DFT results

With RPA@r2SCAN, we obtain for MgTaOs2 [P4/mmm] (remark: doubtful: it includes the strain energy of another functional's geometry) a formation energy of -0.13 eV per atom.
Calculations on MnOs6Ga6 [#71] with r2SCAN yield a volume of 15.8 Å³ per atom.
With BLYP, we obtain for SnHg3S4 [#215] an elastic constant C44 of 5.92 GPa, a Poisson's ratio (Hill average) of 0.420, a longitudinal speed of sound in a polycrystal of 2.825 km/s, a transverse speed of sound in a polycrystal of 1.047 km/s and an elastic Debye temperature of 113.0 K.
Calculations on Fe2PtPdNi4 [P4/mmm] with EAM (force field) yield a bulk modulus of 163 GPa.